Computed values

With ωB97X-D3(BJ), we obtain for gaseous MnCp(OH) (name: (cyclopentadienyl)(hydroxo)manganese) a Mn partial atomic charge (Hirshfeld) of 0.45 e, a Cp ligand charge (Hirshfeld) of -0.14 e, a q$_{Hirshfeld}$(OH) of -0.31 e, a net Hirshfeld spin population at the Mn site of 4.60, a sum of Hirshfeld atomic spin populations over the Cp ligand of 0.25 and a Hirshfeld ρ$_{s}$(OH ligand) of 0.15.

With HSE06 on r2SCAN geometries, we obtain for an In atom (bonded to 5 O; 3.09 Å from the defect) at interstitial H (charge +1; as a hydroxyl; nearest metals Zn at 2.4 Å, Zn at 2.4 Å, In at 2.5 Å, Zn at 2.8 Å and In at 2.9 Å) in a-In–Ga–Zn–O with cation ratio In:Ga:Zn = 5:1:6 (remark: such values missed their lab check, which had only other elements; a learned potential made the glass; the sign means little, as η is near 1) a ¹¹⁵In NQCC (C_Q) of 147 MHz.

With B3LYP-D4/C-PCM with no outer waters, we obtain for the dication [Co(NH$_{3}$)$_{3}$(OH)(H$_{2}$O)$_{2}$]²⁺ in water (octahedral, singlet) an oxygen–hydrogen bond length for the most positive hydrogen of 0.973 Å, a zero-point energy (ZPE) of 486.1 kJ/mol and a coordination number of the Co center of 6.

Calculations on the aqueous cleavage of the Si-N bond of Si(NH2)3-NHSi(OH)3 (a cluster model of silicon nitride) by OH⁻ (3 further explicit waters, etchant at 1 mol/L, associative path) with ωB97M-V/SMD//B3LYP-D4 (remark: this method missed its lab check; in ωB97M-V/SMD it lies below a neighboring minimum, so is no barrier from that side) yield a TS2 free energy vs. free reactants (2 H transfers, 25 °C) of 32.4 kJ/mol and a Gibbs free energy of the fourth transition state (H transfer) relative to the separated reactants at 25 °C of 1.1 kJ/mol.

With DFT-HSE06, we obtain for H_i at the Si$_{3}$N$_{4}$/GaN interface for both polarities of GaN (5.4 Å into the GaN from interface 2, the N face, (000-1), of GaN against Si3N4, bonded to 1 Ga + 1 N at charge +1, bonded to 3 Ga at charge -1) (remark: one site in one model; the H stays a proton, with its electrons on the stack's own atoms) a net spin moment, q = 0 of 1 μ_B, a nearest-neighbor distance of the H atom, to N, charge state 0 of 1.044 Å, an IAO partial charge on H (charge state 0) of 0.20 e and a largest Hirshfeld atomic magnetic moment, on Ga, in charge state 0 of 0.28 μ_B.

With DFT-r2SCAN, we obtain for B$_{C}$ in 3C-silicon carbide (space group No. 216) (in its lowest form at each charge) (remark: not checked against measurements) a relaxation volume in charge state -1 with the Fermi level at the valence band maximum of 5.3 Å^3, a trace of the relaxation volume tensor for q = -1, E$_{F}$ at the CBM of 5.8 Å^3, a strain derivative of the defect formation energy, dE_f/dε, for biaxial tension in the (001) plane, q = -1, E$_{F}$ at the VBM of -101 meV/% and a strain derivative of the defect formation energy under uniaxial tension along [110], charge state -1, Fermi level at the VBM of -54 meV/%.

With rev-vdW-DF2, we obtain for the decomposition of surface-bound Ni(CO)$_{2}$ to surface-bound Ni(CO) and CO on silicon-terminated NiSi$_{2}$(111) (remark: this method missed its lab check) an activation energy from the adsorbed reactant of 0.72 eV.

Calculations on F at the coincidence interface of Rh(111) with Ti-terminated TiN(111) (substituting on the most open Rh site, one solute atom per 1.00 nm², matched at 16:13 surface cells, rotated by 13.9°, TiN strained by -0.4% and -0.4%) with DFT-r2SCAN (remark: not checked against measurements; an idealized interface, with no sites tried inside the TiN; the solute relaxes over 1 Å off that site) yield an E$_{seg}$ vs. substitutional solute in bulk Rh (E$_{seg}$ < 0: segregation favored) of -1.91 eV.

With RPBE//rev-vdW-DF2, we obtain for the reaction SiHN(CH3)2* → SiN(CH3)2* + H* on Si-terminated CoSi2(111) (remark: not checked against measurements) a reaction energy with each species adsorbed separately of -0.39 eV.

Calculations on interstitial Ni in β-MoSi2 (space group P6222) with r2SCAN with HSE06 band edges (remark: a lower state may be missing; this method missed its lab check) yield an only stable charge state q of 0.00 e.

Calculations on the CsCl-type RuAl(110) / 4 atomic planes of bcc Mo(110) / CsCl-type RuAl(110) junction (listed from the bottom up, matched at 2:4:2 surface cells, strained by up to 3.5%, close-packed rows parallel) with LAK + Landauer transport (remark: the same calculation in r2SCAN missed its lab check on sharp joins of pure metals; an idealized interface) yield a RA product of 5.89 fΩ m², a ⟨R⟩, average electron reflection probability of 88.6 % and an area-normalised Landauer conductance, G/A of 0.1504 ×10¹⁵ S/m².

With a collision-limit estimate on r2SCAN-D4//PBE0-D3(BJ) with Lindemann falloff, we obtain for the gas-phase reaction Al(N(CH3)2)2Cl → Al(N(CH3)2)2 + Cl (remark: not checked against measurements) a log10 of an upper bound on the rate constant in s⁻¹ at 300 °C, in 100 Pa of N$_{2}$ of -28.3.

With transition-state theory on ωB97M-V//PBE0-D3(BJ), we obtain for the gas-phase reaction GaMe2(OiPr) → GaMe2(OH) + propene (remark: not checked against measurements) a decadic logarithm of k∞ in s⁻¹ at a temperature of 200 °C of -15.3, a decadic logarithm of k∞ in s⁻¹ at a temperature of 300 °C of -10.2 and a decadic logarithm of k∞ in s⁻¹ at a temperature of 400 °C of -6.6.

With r2SCAN with HSE06 band edges + a polaron self-interaction correction, we obtain for La$_{Al}$ in alpha-aluminum oxide (space group No. 167) (remark: such peaks were too low in GaN) a PL band maximum ħω_max for radiative capture of a CBM electron in charge state +1 of 5.13 eV.

Calculations on an isolated pair of neutral Be and Ir atoms (lowest electronic state found) with scalar-relativistic r2SCAN yield a highest occupied molecular orbital energy at a separation of 1.6 Å of -5.07 eV.

Calculations on H$_{2}$O adsorbed on H-terminated Ge(110), with one H on each top Ge atom (coverage 0.74 per nm², intact) with r2SCAN+rVV10 (remark: not checked against measurements) yield an E$_{ads}$ (negative for stable adsorption) of -0.15 eV.

Calculations on gaseous ZnMe(NSi2H6) (name: (disilylamido)(methyl)zinc) with ωB97M-V//ωB97X-D3(BJ) yield an energy of the relaxed cation relative to the cation at the neutral geometry of -0.50 eV.

Calculations on HfCl4 adsorbed on a full inhibitor layer of methanesulfonic acid (bound by MeSO3H + OH* → CH3SO3* + H2O; 3.4 per nm²), less one molecule per cell, on amorphous SiO$_{2}$ with 4.1 OH per 100 Å² of surface (1.45 nm² cell) with transition-state theory on ωB97M-V//r2SCAN+rVV10 (remark: not checked against measurements; one patch of a glass that a learned potential made; the slab has a lower form; with estimated vibrations) yield an activation energy for molecular desorption from the Arrhenius equation at 250 °C of 1.41 eV, a log10 k$_{des}$ (k$_{des}$ in s⁻¹) for desorption of the intact molecule at 150 °C of 1.1, a log10 k$_{des}$ (k$_{des}$ in s⁻¹) for desorption of the intact molecule at 250 °C of 4.3 and a log10 k$_{des}$ (k$_{des}$ in s⁻¹) for desorption of the intact molecule at 350 °C of 6.5.

Calculations on the etch step (*Si)SiF3 + HCl(g) → *SiH + SiClF3(g) (HCl breaking the last Si-Si back bond; once the site has reacted with 2 HF) on Si(111) terminated with one H per outermost Si atom (1.15 nm² cell) with transition-state theory on r2SCAN+rVV10 (remark: this method missed its lab check on barriers; a higher saddle may lie on the way; other bonds change too) yield a log10 of the rate of passing over the activation barrier in s⁻¹ per available site, gas reactant at 1 Torr, 25 °C of -23.1, a log10 of the rate of passing over the activation barrier in s⁻¹ per available site, gas reactant at 1 Torr, 250 °C of -11.8, a log10 of the rate of passing over the activation barrier in s⁻¹ per available site, gas reactant at 1 Torr, 600 °C of -5.6, a base-10 logarithm of the forward rate constant in s⁻¹ at 25 °C, with the adsorbed state as the initial state of -16.7 and a base-10 logarithm of the forward rate constant in s⁻¹ at 250 °C, with the adsorbed state as the initial state of -4.4.

With rev-vdW-DF2//r2SCAN+rVV10, we obtain for the reaction GeH4(g) → GeH3* + H* (dissociative adsorption; GeH3 goes to the Ge atom and H to the Ga atom) at the two atoms of one dimer (bare Ge and bare Ga) on clean Ge(001)-2×1 (2.56 nm² cell) (remark: r2SCAN+rVV10 missed its lab check on barriers; a lower path may exist) an activation energy from the adsorbed state of 0.86 eV, an apparent activation energy (TS relative to the separated reactants) of 0.55 eV, a reverse barrier of 1.40 eV and an overall reaction barrier, maximum energy rise from any state to a subsequent state of 0.86 eV.

With r2SCAN+rVV10//rev-vdW-DF2, we obtain for the reaction MoCpN(CO)2* → MoCp(CO)2* + N* on Mo(110) (remark: the same calculation in rev-vdW-DF2 missed its lab check; the saddle has no imaginary mode on a rigid slab) an activation energy from the adsorbed reactant of 0.94 eV.

Calculations on a surface N atom (bonded to H and Si, and to Si of the adsorbate; donating an H bond to N; level with the adsorbate-free surface's top heavy atom) beside the adsorbed product of the step N-SiCl3* + H → N-SiCl2* + HCl (earlier: SiCl4 binds at N-H and loses Cl as HCl) on β-Si$_{3}$N$_{4}$(0001) surface with 6.0 NH$_{2}$ and 6.0 NH groups per nm² (coverage 0.67 per nm²) with HSE06 ΔSCF on r2SCAN+rVV10 geometries (remark: its lab check passed, but had no case like this; the product may have lower forms) yield a N 1s binding energy (referenced to the vacuum level of the adsorbate-free surface, calibrated to one measured line) of 401.67 eV and a N 1s CLS relative to the substrate component of 1.24 eV.

With DFT (LDA), we obtain for rutile TiO2 with 1 Sn for Ti in 8 formula units ((110) film at -2% biaxial strain, space group C2/m, the ideal rutile cell's axes a ≤ b, single domain at 0 K and fixed strain) (remark: the same calculation in r2SCAN+rVV10 missed its lab check; undoped rutile TiO2 comes out much too soft) a mean zero-frequency dielectric permittivity ε(0) of 73.3, a static out-of-plane permittivity of 98.4, an ε$_{a}$(0) of 76.7, a total (electronic + ionic) dielectric constant along b of 76.7 and a c-axis static κ of 66.6.

Calculations on gaseous SbFBr (name: bromofluoroantimony) with binary-encounter-Bethe (BEB) theory on Hartree-Fock orbitals with an ωB97M-V threshold (remark: not checked against measurements) yield a 10 eV total electron ionisation (EI) cross-section of 0.225 Å², a 12 eV total electron ionisation (EI) cross-section of 0.583 Å², a 15 eV total electron ionisation (EI) cross-section of 1.92 Å², a 20 eV total electron ionisation (EI) cross-section of 3.96 Å², a 30 eV total electron ionisation (EI) cross-section of 6.63 Å² and a 50 eV total electron ionisation (EI) cross-section of 8.52 Å².

With r2SCAN-D4//rev-vdW-DF2, we obtain for solid Al(NH3)Cl3 (molecular crystal, space group Pbca, 8 formula units per primitive cell) (remark: the same calculation in rev-vdW-DF2 missed its lab check on differences between like compounds) an electronic sublimation energy (no vibrational corrections) of 107.3 kJ/mol, a solid-to-gas enthalpy change at 298 K of 102.8 kJ/mol and a D4 dispersion contribution to the static sublimation energy of 29.2 kJ/mol.

Calculations on the gas-phase dissociative ionization e⁻ + tBuF → CH3CFCH3⁺ + CH3 + 2 e⁻ (parent molecule: tert-butyl fluoride) with PBE0-D3(BJ)//ωB97X-D3(BJ) yield a thermochemical onset at 0 K of 10.74 eV.

Calculations on the oxidation of the Ge–H bond in the germanium cluster model Ge(GeH$_{3}$)$_{2}$F-H by HO$_{2}$⁻ in water (3 further explicit waters, etchant at 1 mol/L, multistep oxidation) with ωB97M-V/C-PCM//B3LYP-D4 (remark: this method missed its lab check; the change with temperature is unreliable; probably too high, as this functional overestimates saddles with a long O-O bond; ωB97M-V's barriers for Ge and SiGe are far above those from measured etch rates) yield a log10 k (Eyring, per bond, k in s⁻¹, 80 °C, 1 M etchant) of -5.4.

With HSE06+rVV10 on r2SCAN+rVV10 geometries, we obtain for one Ag atom on a free-standing trigonal-prismatic (1H) MoS$_{2}$ monolayer missing one S atom from its upper face (remark: not checked against measurements) an E$_{b}$(top→bottom) through the sheet, referenced to the landing site of 6.00 eV and an energy barrier for penetration through the sheet from below, measured from the landing site of 4.63 eV.

With r2SCAN with HSE06 band edges, we obtain for Co$_{Al}$ in ordered Ga$_{0.125}$Al$_{0.875}$N (space group No. 8) (an ordered alloy, on the 2a site with 4 N neighbours at a mean 1.90 Å) (remark: this method missed its lab check) an upper limit of the stable charge-state range of 2 e and a lowest stable charge state of -1 e.

With r2SCAN+rVV10, we obtain for the reaction Hf(OiPr)4 → C12H27HfO4* + H* (by C-H scission; Hf(OiPr)4 = tetraisopropoxohafnium) at a full inhibitor layer of (dimethylamino)trimethylsilane (bound by SiMe3(NMe2) → SiC5H14N* + ½ H2; 1.9 per nm²) on bare Ru(0001) (1.57 nm² cell) (remark: not checked against measurements; an unconfirmed saddle; the inhibitors move aside, over an unknown barrier) an apparent barrier (transition state vs. separated reactants) of -0.02 eV, an activation barrier from the adsorbed state of 0.41 eV and a ΔE$_{TS}$ = E$_{TS}$(with inhibitor) − E$_{TS}$(without inhibitor), best site on each surface of 2.78 eV.

With RPBE//rev-vdW-DF2, we obtain for the elementary step AlFI$_{2}$* → AlI$_{2}$* + F* on the Al-terminated (110) surface of γ-TiAl an activation energy from the adsorbed reactant of 0.47 eV and an apparent activation barrier, referenced to the gas-phase reactant of -1.05 eV.

Calculations on gaseous ZnMe(OPh) (name: methyl(phenoxo)zinc) with ωB97M-V//ωB97X-D3(BJ) yield a Zn 4s contribution to the orbital occupied by the extra electron at the optimized anion geometry of 48 %, a C 2p contribution to the orbital occupied by the extra electron at the optimized anion geometry of 14 %, a C 2s contribution to the orbital occupied by the extra electron at the optimized anion geometry of 5 %, a fraction of the relaxed anion's excess-electron orbital outside the occupied free-atom shells of 27 % and an RMS radius of the excess-electron orbital in the relaxed anion of 2.2 Å.